{"compound": "Ba₂Zn₄Al₂SiGe", "space_group": "Amm2, orthorhombic", "method": "PET-OMat-S (machine-learned potential)", "transverse wave speed cT in a polycrystalline solid [km s⁻¹]": 2.485, "elastic Debye temperature θD [K]": 291.1}
{"compound": "CaRhPtO₆", "space_group": "P312, trigonal", "method": "DFT (PBEsol)", "transverse wave speed cT in a polycrystalline solid [km s⁻¹]": 2.631, "elastic Debye temperature θD [K]": 376.5}
{"compound": "GaB4P4Sb", "space_group": "I-4", "method": "DFT (PBEsol)", "transverse wave speed cT in a polycrystalline solid [km s⁻¹]": 5.136, "elastic Debye temperature θD [K]": 697.1}
{"compound": "Cs2Sn2Te5S", "space_group": "P1", "method": "DFT (PBEsol)", "transverse wave speed cT in a polycrystalline solid [km s⁻¹]": 1.039, "elastic Debye temperature θD [K]": 101.6}
{"compound": "CrB-type yttrium monosilicide", "method": "DFT (PBEsol)", "transverse wave speed cT in a polycrystalline solid [km s⁻¹]": 3.843, "elastic Debye temperature θD [K]": 458.0}
{"compound": "InGa₅P₆", "space_group": "P31m, trigonal", "method": "DFT (PBEsol)", "transverse wave speed cT in a polycrystalline solid [km s⁻¹]": 3.334, "elastic Debye temperature θD [K]": 400.3}
{"compound": "Mg2SiGeO6", "space_group": "C2/m", "method": "rigid-ion Morse (force field)", "transverse wave speed cT in a polycrystalline solid [km s⁻¹]": 3.998, "elastic Debye temperature θD [K]": 641.5}
{"compound": "Zn₂Hg₂SeS₃", "space_group": "P1, triclinic", "method": "DFT (PBEsol)", "transverse wave speed cT in a polycrystalline solid [km s⁻¹]": 1.623, "elastic Debye temperature θD [K]": 191.8}
{"compound": "SnPbHgO2Cl2", "space_group": "Cm", "method": "DFT (PBEsol)", "transverse wave speed cT in a polycrystalline solid [km s⁻¹]": 1.405, "elastic Debye temperature θD [K]": 168.6}
{"compound": "CrCo₈", "space_group": "I4/mmm, tetragonal", "method": "DFT (PBEsol)", "remark": "doubtful", "transverse wave speed cT in a polycrystalline solid [km s⁻¹]": 3.690, "elastic Debye temperature θD [K]": 560.6}
{"compound": "InGa₅NP₄As", "space_group": "R3, rhombohedral", "method": "GFN1-xTB (tight binding)", "transverse wave speed cT in a polycrystalline solid [km s⁻¹]": 2.878, "elastic Debye temperature θD [K]": 344.0}
{"compound": "TaNb₃Pt", "space_group": "Cm, monoclinic", "method": "PET-OMat-S (machine-learned potential)", "transverse wave speed cT in a polycrystalline solid [km s⁻¹]": 2.219, "elastic Debye temperature θD [K]": 285.3}
{"compound": "K₃RbGe₂As₄", "space_group": "Cm, monoclinic", "method": "PET-MAD-S 1.6 (machine-learned potential)", "transverse wave speed cT in a polycrystalline solid [km s⁻¹]": 1.763, "elastic Debye temperature θD [K]": 184.9}
{"compound": "CdSiPSb", "space_group": "I2₁2₁2₁, orthorhombic", "method": "DFT (PBEsol)", "transverse wave speed cT in a polycrystalline solid [km s⁻¹]": 2.441, "elastic Debye temperature θD [K]": 277.5}
{"compound": "Ba₂SrLu₄O₉", "space_group": "R3, rhombohedral", "method": "DFT (PBEsol)", "transverse wave speed cT in a polycrystalline solid [km s⁻¹]": 2.657, "elastic Debye temperature θD [K]": 354.0}
{"compound": "Ga₂CrN₃", "space_group": "C2/m, monoclinic", "method": "DFT (r2SCAN)", "transverse wave speed cT in a polycrystalline solid [km s⁻¹]": 4.924, "elastic Debye temperature θD [K]": 772.6}